Simulation summary

| Formula | Symmetry | System | Method | Remark | Result |
|---|---|---|---|---|---|
| CdGa₄P₄S | No. 160 | S(P) center, site 3a at 0 0 0.05, in the growth that favours it most | r2SCAN with HSE06 band edges | - | charge-state +1 formation energy (E_F at the VB maximum) -0.87 eV; charge-state 0 formation energy (E_F at the VB maximum) 1.47 eV |
| Ti₂Ni₂AlBi | No. 122 | Sn(Bi) center | HSE06 | - | E(0/-) - E_VBM 0.03 eV; E_CBM - E(0/-) 0.64 eV |
| CaVO₂ (10-14) surface | No. 166 | top layer CaVO₂, then CaVO₂ | r2SCAN+U | - | depth of empty surface states below the conduction band minimum 1.52 eV; direction-averaged surface stress (tensile positive) 2.3 N/m |
| stannite-type Cu₂CdSnTe₄ | - | V(Te) center, in the growth that favours it most | r2SCAN+rVV10 with HSE06 band edges | further charges may be stable | charge-state 0 formation energy (E_F at the VB maximum) 1.55 eV |
| Tl₂GeSe₃ | No. 2 | Se(Tl) center, site 2i at 0.11 0.44 0.33, in the growth that favours it most | r2SCAN+rVV10 with HSE06 band edges | - | charge-state +1 formation energy (E_F at the VB maximum) 0.66 eV; charge-state 0 formation energy (E_F at the VB maximum) 1.42 eV; charge-state -1 formation energy (E_F at the VB maximum) 1.97 eV |
| YMn₄Al₈ (110) surface | No. 139 | top layer 2 Al, then 2 Al and 2 Mn and, on the other side, top layer YMn₂, then 2 Al | r2SCAN | - | mean specific surface energy 1.74 J/m^2; half the trace of the mean surface stress tensor (tensile positive) 0.5 N/m |
| beta-FeSi₂ | - | neutral V(Fe) center, site 8f at 0 0.19 0.19, Fe-rich | r2SCAN | - | formation energy before geometry optimization 3.86 eV; Δμ_tot 0.0 μB |
| YScZnGa (100) surface | No. 216 | top layer YSc, then ZnGa | r2SCAN | - | E_vac − E_F 3.28 eV |
| cubic Hf3N4 | I-43d | interstitial H, in the growth that favours it most | r2SCAN with HSE06 band edges | - | charge-state +1 formation energy (E_F at the VB maximum) 0.88 eV; charge-state 0 formation energy (E_F at the VB maximum) 2.82 eV; charge-state -1 formation energy (E_F at the VB maximum) 5.30 eV |
| beta-Ga2O3 | C2/m | Be on Ga's site next to Sn on Ga's site | HSE06 | - | association energy (energy cost of separating the pair) for Be(Ga)× + Sn(Ga)• -> (Be(Ga)-Sn(Ga))• 0.13 eV; association energy (energy cost of separating the pair) for Be(Ga)′ + Sn(Ga)• -> (Be(Ga)-Sn(Ga))× 0.51 eV |
| Ca₂ScSbO₆ (10-1) surface | No. 14 | top layer O, then O and O | r2SCAN | - | shift of the outer O atoms toward the vacuum, relative to the slab midplane -0.27 Å |
| orthorhombic Sr₂SiO₄ (100) surface | - | top layer Sr, then O, 2 O, Si and Sr₂O₂ | r2SCAN | - | shift of the outer Sr atoms toward the vacuum, relative to the slab midplane -0.04 Å |
| Cu(BF4)2 | C2/m | (100) surface, ending in F over B, F and 2 F | r2SCAN+rVV10 | - | shift of the outer F atoms toward the vacuum, relative to the slab midplane 0.04 Å |
| ZrF₄ (001) surface | No. 14 | top layer F, then F and Zr | r2SCAN | - | height of occupied surface states above the valence-band maximum (VBM) 0.94 eV; direction-averaged surface stress (tensile positive) 1.3 N/m |
| AlCr₄Se₈ (311) surface | No. 216 | top layer Se (out of 3 Se), then Se, Al and 2 Cr | r2SCAN | - | E_vac − E_F 5.74 eV |
| HoRuSi (001) surface | No. 62 | top layer Ho, then Si | r2SCAN | - | surface energy γ 1.74 J/m^2 |
| SnNb2O6 | C2/c | interstitial O, in the growth that favours it most | r2SCAN with HSE06 band edges | further charges may be stable | defect formation enthalpy with the Fermi energy at midgap 1.88 eV |
| half-Heusler ThPtSn (100) surface | - | top layer Pt, then ThSn, from the bulk band edges | r2SCAN | - | EA 3.75 eV |
| ordered MgSe₀.₈S₀.₂ | No. 71 | neutral V(S) center, S-rich | r2SCAN | - | defect formation enthalpy ΔH_f 4.79 eV |
| SrRh2O4 | Pmmn | (011) surface, ending in half a plane of Rh over 2 O and Sr, from the bulk band edges | HSE06 | - | IP 5.20 eV |
| wurtzite AlN | No. 186 | O(N)–Zr(Al) | HSE06 | - | total magnetic moment in charge state +2 0 μB; total magnetic moment in charge state +1 1 μB; total magnetic moment in charge state -1 1 μB; total magnetic moment in charge state -2 0 μB |
| Zr₅Si₀.₇₅Pt₂.₂₅ | No. 193 | random-alloy phase | r2SCAN | - | average Zr–Si bond length 2.86 Å; average Zr–Pt bond length 2.90 Å; ⟨d_NN(Si–Si)⟩ 3.33 Å; average Si–Pt bond length 3.39 Å; ⟨d_NN(Pt–Pt)⟩ 3.15 Å |
| CdZnS2 | Pna21 | In on Cd's site | HSE06 | further charges may be stable | E(+/0) - E_VBM 2.65 eV; E_CBM - E(+/0) 0.03 eV |
| CaP | No. 189 | Ge(P) center, site 4h at 1/3 2/3 0.2 | r2SCAN with HSE06 band edges | - | emission FWHM at room temperature for hole capture in charge state -1 0.27 eV |